Simulation summary

PBEsol gives Ba substituting for Sr in SrNiCuGa in R3m (1 in 8) a density of states within about 0.4 eV of the Fermi energy of 0.542 states/eV per atom.

r2SCAN predicts that a Sn_In center in InAgGeS4 in I-4 (sublattice concentration 1/5) has a lattice parameter a of 5.932 Å, a c of 9.991 Å, an average distance from the impurity site to the 4 nearest atoms of 2.606 Å and a relative change in mean atomic volume of 1.132 %.

HSE06 gives TaNiO4(110) surface in I41md (t_film = 9.3 Å) a surface formation energy of 0.89 J m-2.

r2SCAN gives V3C2 in P4/mbm a density of states within about 0.4 eV of the Fermi energy of 0.483 states/eV per atom, a Hill shear modulus of 182.2 GPa, an isotropic Young's modulus in the Voigt–Reuss–Hill (VRH) scheme of 454.8 GPa, a single-crystal elastic constant C11 of 565.4 GPa, a single-crystal elastic constant C12 of 161.5 GPa and a single-crystal elastic constant C13 of 182.0 GPa.